a free-standing (011) film of 8 cation layers cut from polar orthorhombic (Pca21) ZrO2, polar axis c, 1×2 cell, with 3 × (F⁻ added on the positive face and O replaced by F on the negative face) per 76 Å² cell; PBEsol on r²SCAN+rVV10 geometries (remark: not checked against measurements; includes the effect of the field from its faces' net charge; it may have no barrier to the lower form; only metastable); slab excess energy over the bulk crystal and isolated HF and H₂O at 0 K, divided by the combined area of both faces: 0.620 J/m2; E − E_ref (ref.: bulk monoclinic P21/c with isolated HF and H₂O at 0 K): 235.2 meV per cation
a free-standing (001) film of 6 cation layers cut from polar orthorhombic (Pca21) Hf0.5Zr0.5O2, polar axis c, Hf and Zr in alternate planes, with 2 × (OH⁻ added on the positive face and H⁺ added on the negative face) per 26 Å² cell, faces named by its polarization as cut; PBEsol on r²SCAN+rVV10 geometries (remark: not checked against measurements; the film left that phase as it relaxed, and what it became depends on the search); surface excess energy per unit area relative to the parent crystal and gaseous H₂O at 0 K, averaged over both sides: 0.213 J/m2; energy measured from the monoclinic (P21/c) bulk and a reservoir of free H₂O at 0 K: 114.3 meV per cation
Pca2_1 HfO₂ (111) slab in vacuum (5 cation layers), [001] polar axis, added O coverage of 1 per 45 Å² on each face, bound as peroxide; LDA on r²SCAN+rVV10 geometries (remark: not checked against measurements; includes the effect of the field from its faces' net charge); surface excess energy per unit area relative to the parent crystal and gaseous O₂ at 0 K, averaged over both sides: 1.588 J/m2; energy measured from the monoclinic (P21/c) bulk and a reservoir of free O₂ at 0 K: 493.8 meV per cation; reaction energy per O added to the bare film as a peroxide from O₂ (negative if favourable): -0.227 eV